Calculated properties

crystal & space group & case & method & remark & result \\
\hline
SiO2 on the polar faces of 4H-SiC & - & O atom (bonded to 1 H at 0.96 Å and 1 Si at 1.60 Å with an angle of 120°; 3.3 Å into the amorphous SiO2 from the interface at the Si face (0001) of 4H-SiC) in a stack & PBEsol ΔSCF on HSE06 geometries & atoms' shifts narrowly missed their lab check; one small model of the interface & core-level O 1s binding-energy shift (relative to the mean line inside the amorphous SiO2) -0.49 eV; initial-state part of the O 1s shift (relative to the mean line inside the amorphous SiO2) -0.69 eV; final-state (screening) part of the O 1s shift (relative to the mean line inside the amorphous SiO2) 0.20 eV \\
gaseous GaH2(OMe)⁻ & - & doublet, anion of: dihydrido(methoxo)gallium & ωB97X-D3(BJ) & - & Hirshfeld charge on the Ga atom -0.09 e; Hirshfeld charge on each lone H on the central Ga -0.21 e; Hirshfeld charge on the methoxo ligand -0.48 e; Hirshfeld spin population on the Ga atom 0.78; lowest Hirshfeld spin population on one lone H on the central Ga 0.06; highest Hirshfeld spin population on one lone H on the central Ga 0.07 \\
a-Ta$_2$O$_5$ slab with 4.7 surface OH per nm² & - & reaction SiMe2(NMe2)2 → SiMe2(NMe2)* + NMe2* (SiMe2(NMe2)2 = bis(dimethylamino)dimethylsilane), 1.27 nm² cell & ωB97M-V//r2SCAN+rVV10 & r2SCAN+rVV10 missed its lab check on barriers; one patch of a glass that a learned potential made; the slab has a lower form & activation barrier (from the adsorbed state) 0.79 eV; transition-state energy (relative to the separated reactants) -0.53 eV \\
unsupported 4-cation-layer (101) slab cleaved from ferroelectric o-ZrO$_2$ (Pca21) & - & polar axis c, with 1 × (F⁻ added on the positive face and O replaced by F on the negative face) per 37 Å² cell & r2SCAN+rVV10 & not checked against measurements & change from the bulk in the spacing between cation layers 1 and 2 (counted from the polarization's positive face) -12.0 %; change from the bulk in the spacing between cation layers 2 and 3 (counted from the polarization's positive face) 9.6 %; change from the bulk in the spacing between cation layers 3 and 4 (counted from the polarization's positive face) -12.4 % \\
amorphous solid Ru$_{80}$Si$_{20}$ & - & melt-quenched & PBEsol & a learned potential made the glass & shortest distance from Si to the nearest Si 2.48 Å; shortest distance from Si to the nearest Ru 2.25 Å; shortest distance from Ru to the nearest Ru 2.33 Å \\
hafnium substituting for a single nickel atom 4.4 Å beneath the nickel-terminated (100) surface of delta-Ni$_2$Si & - & axes b < a < c & BEEF-vdW on rescaled rev-vdW-DF2 geometries & the same calculation in rev-vdW-DF2 missed its lab check on pure metals; the clean slab may be magnetic & substitution energy (Hf taken from solid Hf, Ni returned to ferromagnetic solid Ni) 0.52 eV \\
cyclo[CCH(O)CHCH2CHCH] adsorbed on Ir(211) & - & - & rev-vdW-DF2 & - & net Bader charge on the adsorbate -0.72 e; work function change on adsorption (one adsorbate per 1.09 nm²) -0.78 eV; highest harmonic wavenumber of the adsorbate 3039 cm-1 \\
cubic TaN & Fm$\bar{3}$m & in shear on (111) along [11-2], other stresses relaxed & PBEsol & the same calculation in r2SCAN missed its lab check; in r2SCAN the structure is unstable, or nearly so, even before it's strained; earlier instabilities weren't tested & ideal shear strength (first peak of the true stress) 10.7 GPa \\
gas-phase reaction Sn(hmds)2 + HF → SnF(hmds) + SiMe3(NHSiMe3) & - & hmds: bis(trimethylsilyl)amido & transition-state theory on PBE0-D3(BJ) & not checked against measurements; the reactants first form a complex; the barrier from the reactants' complex may be much higher & log10 of the rate per molecule in s⁻¹ under 100 Pa of the co-reactant (200 °C) 6.1; log10 of the rate per molecule in s⁻¹ under 100 Pa of the co-reactant (300 °C) 5.4; log10 of the rate per molecule in s⁻¹ under 100 Pa of the co-reactant (400 °C) 5.0 \\
oxygen vacancy (V_O) in amorphous indium gallium zinc oxide with In:Ga:Zn = 3:1:1 & - & 168-atom sample no. 6 & DD-PBE0 & a learned potential made the glass; not checked against measurements & transition level below conduction band (+2/0, between each charge's most stable site) -0.04 eV \\
NO on the Si(100)-(2×1):F surface, one F on every dimer atom & - & coverage 0.85 per nm², intact & r2SCAN+rVV10 & at best metastable, as a reacted form is lower in r2SCAN+rVV10 & net Bader charge on the adsorbate -0.01 e; vacuum level shift on adsorption -0.10 eV; magnitude of the adsorbate's Hirshfeld spin moment 0.92 μB \\
AlN & P63mc & ordered alloy with Ge on 1 of 8 Al sites, wurtzite structure, neutral Al7GeN8 cell of symmetry P3m1, in tension along [0001], other stresses relaxed & r2SCAN & run without spin, though a magnetic state lies lower at the highest stress & transverse strain (along [2-1-10], at 13.8% tensile strain) -1.8 %; transverse strain (along [2-1-10], at 14.4% tensile strain) -1.8 %; transverse strain (along [2-1-10], at 14.7% tensile strain) -1.4 % \\
free-standing (0001) film of 2 cation layers cut from hexagonal (P-3m1) La2O3 & - & indexed on a 3.9 × 3.9 × 6.1 Å cell, bare & one-shot HSE06 on r2SCAN+rVV10 orbitals and geometries & not checked against measurements; the k-mesh can miss a band edge & electron affinity (from the bulk band edge, mean of both faces) 1.25 eV \\
7-cation-layer CeO$_2$(110) slab (fluorite, Fm-3m) in vacuum & - & bare & r2SCAN+rVV10 & not checked against measurements & effective coordination number in cation layer 1 (counted from the surface, mean of both faces) 5.9; effective coordination number in cation layer 2 (counted from the surface, mean of both faces) 7.9; effective coordination number in cation layer 3 (counted from the surface, mean of both faces) 8.0; effective coordination number in cation layer 4 (counted from the surface, mean of both faces) 8.0 \\
the reactant complex of the gas-phase silylation AlF3 + SiHCl3 → Al(SiCl3)F2 + HF & - & singlet & PBE0-D3(BJ)//ωB97X-D3(BJ) & not checked against measurements & enthalpy at 298 K relative to the separated reactants -48.6 kJ/mol \\
La,Ta-codoped polar orthorhombic HfO$_2$ (Pca2₁) with 6.25% La and 6.25% Ta on the cation sites & - & stress-free, one quasi-random Hf28La2Ta2O64 cell, uniform polarization reversal through the tetragonal structure & r2SCAN+rVV10 & this method missed its lab check; real films switch at far lower fields & intrinsic coercive field from the path's steepest slope (forward) 14.2 MV/cm; intrinsic coercive field from the path's steepest slope (backward) 15.1 MV/cm \\
Sc-doped wurtzite GaN with Sc on 50% of cation sites & - & (0001) film at +3% biaxial strain, one quasi-random Ga24Sc24N48 cell, uniform polarization reversal through the layered hexagonal structure & r2SCAN+rVV10 & - & spontaneous polarization (half the charge switched along c) 71.3 μC/cm²; mean travel of the anions relative to the cations 0.679 Å; effective charge of an anion over its travel -3.32 e \\
amorphous In-Ga-Zn-O (In:Ga:Zn = 1:3:2) & - & Zn atom (bonded to 4 O; to 5 O without the defect; 3.99 Å from the defect) at an O vacancy (charge 0; the missing O was bonded to 2 In and 1 Ga; nearest metals Ga at 1.6 Å, In at 1.7 Å, In at 2.2 Å, Zn at 2.7 Å and Ga at 2.7 Å) & r2SCAN & not checked against measurements; a learned potential made the glass; with the core hole its sign may differ & initial-state Zn 1s binding-energy shift (relative to its element's mean in the defect-free film) -0.49 eV; initial-state Zn 1s binding-energy shift (relative to the same atom without the defect) 0.15 eV \\
a single Ru adatom on Cu(100) under 1.5% of biaxial tension & - & - & PBEsol & not checked against measurements & hopping diffusion barrier in the easiest direction 0.969 eV; barrier for exchange with a surface atom 0.544 eV \\
ligand redistribution TaBr$_5$(g) + SiH$_2$Cl$_2$(g) → TaBr$_4$Cl(g) + SiH$_2$BrCl(g) & - & - & ωB97M-V//ωB97X-D3(BJ) & not checked against measurements & reaction enthalpy at 298 K 1.0 kJ/mol; Gibbs energy of reaction at 100 °C and 1 bar -4.3 kJ/mol; Gibbs energy of reaction at 200 °C and 1 bar -6.0 kJ/mol; Gibbs energy of reaction at 300 °C and 1 bar -7.6 kJ/mol; Gibbs energy of reaction at 400 °C and 1 bar -9.3 kJ/mol \\
amorphous In-Ga oxide (In:Ga = 1:1) & - & In atom (with a share of the trapped electrons; neighbours O at 2.13, 2.14, 2.16, 2.31 and 2.61 Å; nearest metal In at 2.96 Å; 3.09 Å from the defect) at interstitial H (charge -1; as a hydroxyl; nearest metals In at 2.4 Å, In at 2.5 Å, Ga at 2.8 Å, In at 2.9 Å and In at 3.0 Å) & r2SCAN ΔSCF & not checked against measurements; a learned potential made the glass; it may ionize in a larger cell; metals trap two of the electrons, and in HSE06 such forms are almost never as stable as charge +1; includes a lasting rearrangement of the glass; without the cell's charged background, about 0.2 eV higher per unit of positive charge & core-level In 3d binding-energy shift (relative to its element's mean in the defect-free film) -0.65 eV \\
bare Ru(0001) substrate & - & ordered monolayer of the sulfonic acid C18H38O3S (R-SO3H → RSO3* + ½ H2, R = octadecyl) & rev-vdW-DF2 & this kind of calculation missed its lab check & packing density with the lowest energy per molecule (out of 3.17, 3.97 and 4.54) 4.54 molecules/nm² \\
amorphous GaZnO_x (Ga/Zn = 1/1) & - & O vacancy (charge +1; the missing O was bonded to 2 Ga and 1 Zn; nearest metals Ga at 1.7 Å, Ga at 2.9 Å, Zn at 3.0 Å, Ga at 3.0 Å and Ga at 3.7 Å) & LAK on r2SCAN geometries & not checked against measurements; a learned potential made the glass; this form is never the stable one in HSE06 & standard deviation of the whole ESR pattern from In, Ga and H hyperfine splittings 142.5 mT; standard deviation of the whole ESR pattern from In, Ga and H hyperfine splittings (without the nucleus that adds most) 3.5 mT; participation ratio of the spin (as a share of a cell of about 160 atoms) 0.020 \\
tetragonal MoSi$_2$ & I4/mmm & free-standing 0.8 nm diameter [100] nanowire, 12 atoms per repeat, as Mo4Si8 & PBEsol on rescaled r2SCAN geometries & - & density of states at the Fermi level 0.728 states/(eV atom) \\